DFT results

Within DFT-r2SCAN, Sb2SnTeSe4 [P1] is found to have a formation energy from the elements of -0.22 eV/atom. FeCo2B [Pnma] (+2.4% biaxial strain parallel to (010), zero out-of-plane strain) was studied in DFT-r2SCAN, where its magnetic moment equals 1.43 μB/atom. Within DFT-PBEsol, Rh5Co7 [P3m1] is found to have an electronic density of states near the Fermi level (within about 0.4 eV) of 1.208 states/eV per atom, a spin polarization near the Fermi level of -11.01 % and a max. atomic spin moment m_s of 1.912 μ_B. AgPbTeF [P4/nmm] was studied in WC (remark: doubtful: it includes the strain energy of another functional's geometry), where its formation energy from the elements equals -0.94 eV/atom.